{"formula": "K5CuO4", "sg": "Cc", "xc": "r²SCAN+U", "magnetic moment [Bohr magnetons per atom]": 0.00}
{"formula": "Mg4VO5", "sg": "I4/m", "xc": "r²SCAN+U", "magnetic moment [Bohr magnetons per atom]": 0.00}
{"formula": "In4PdNi3", "sg": "P-6m2", "xc": "r²SCAN+rVV10", "magnetic moment [Bohr magnetons per atom]": 0.00}
{"formula": "rock-salt germanium(II) telluride", "xc": "r²SCANh", "magnetic moment [Bohr magnetons per atom]": 0.00}
{"formula": "ZnIr5NiLi3", "sg": "Cm", "xc": "r2SCAN meta-GGA", "remark": "the magnetic order is undecided", "magnetic moment [Bohr magnetons per atom]": 0.00}
{"formula": "ReO3-type tungstia", "xc": "r²SCAN+U", "magnetic moment [Bohr magnetons per atom]": 0.00}
{"formula": "SrB2C8", "sg": "Ima2", "xc": "HSE06 hybrid DFT", "magnetic moment [Bohr magnetons per atom]": 0.00}
{"formula": "Ca2AgBi", "sg": "Fm-3m", "xc": "r²SCAN+rVV10", "magnetic moment [Bohr magnetons per atom]": 0.00}
{"formula": "SmMnSbO", "sg": "P4/nmm", "xc": "r2SCAN meta-GGA", "remark": "4f moments left out", "magnetic moment [Bohr magnetons per atom]": 0.00}
{"formula": "Rb2TeS2", "sg": "Cmc21", "xc": "r²SCAN+rVV10", "magnetic moment [Bohr magnetons per atom]": 0.00}
{"formula": "Be6Co", "sg": "R-3", "xc": "r2SCAN meta-GGA", "magnetic moment [Bohr magnetons per atom]": 0.15}
{"formula": "VCr2Si6", "sg": "I4/mmm", "xc": "r2SCAN meta-GGA", "magnetic moment [Bohr magnetons per atom]": 0.00}
{"formula": "Zn3Mg6Ca", "sg": "P63mc", "xc": "r2SCAN meta-GGA", "magnetic moment [Bohr magnetons per atom]": 0.00}
{"formula": "YSb3Te7Se2", "sg": "C2221", "xc": "r2SCAN meta-GGA", "magnetic moment [Bohr magnetons per atom]": 0.00}
{"formula": "Ag3Pd2Hf", "sg": "P4/nmm", "xc": "r2SCAN meta-GGA", "magnetic moment [Bohr magnetons per atom]": 0.00}
{"formula": "Mg3Ni20B6", "sg": "Fm-3m", "xc": "r2SCAN meta-GGA", "magnetic moment [Bohr magnetons per atom]": 0.00}
{"formula": "AlCdCsAs2", "sg": "Pnma", "xc": "HSE06+D3", "magnetic moment [Bohr magnetons per atom]": 0.00}
{"formula": "BiSb3", "sg": "P2/m", "xc": "r2SCAN meta-GGA", "magnetic moment [Bohr magnetons per atom]": 0.00}
{"formula": "sigma-phase Al4Ta11", "xc": "r2SCAN meta-GGA", "magnetic moment [Bohr magnetons per atom]": 0.00}
{"formula": "Rh3NiFe8", "sg": "P4/mmm", "xc": "r2SCAN meta-GGA", "magnetic moment [Bohr magnetons per atom]": 2.31}
{"formula": "xenon(II) chloride", "sg": "I4/mmm", "xc": "r2SCAN meta-GGA", "magnetic moment [Bohr magnetons per atom]": 0.00}
{"formula": "ScCuBaTeSe2", "sg": "Cmcm", "xc": "r²SCAN+rVV10", "magnetic moment [Bohr magnetons per atom]": 0.00}
{"formula": "WCs3O3N", "sg": "P212121", "xc": "r2SCAN meta-GGA", "magnetic moment [Bohr magnetons per atom]": 0.00}
{"formula": "Ni6Dy3CaP6O2", "sg": "Pmma", "xc": "r2SCAN meta-GGA", "remark": "4f moments left out", "magnetic moment [Bohr magnetons per atom]": 0.00}